Computed values

[HSE06] TaNb2Ru3GeSi2 (Amm2, no. 38) (remark: doubtful: it includes the strain energy of another functional's geometry): formation enthalpy = -0.7 eV/atom
[PET-OMat-S (machine-learned potential)] RuIr2Co (I-4m2, no. 119): formation enthalpy = 0.0 eV/atom
[SCAN+rVV10] MgSnPb3Se5 (Cm, no. 8) (remark: doubtful: it includes the strain energy of another functional's geometry): formation enthalpy = -0.7 eV/atom
[PBEsol] lithium zirconate (Li2ZrO3) (Cmmm, no. 65): formation enthalpy = -2.8 eV/atom [experiment: Li2ZrO3 (C2/c): formation enthalpy -1760.2 kJ/mol, or -3.0405 eV/atom (298.15 K)]